Computed values

| crystal | space group | case | method | result |
|---|---|---|---|---|
| M'-type lutetium tantalate | - | Lu 4d5/2 core electrons | HSE06 | binding energy from the valence band top 187.73 eV |
| rhombohedral ZnAl10O16 | R3m | - | r2SCAN | highest polar longitudinal frequency 927 cm-1 |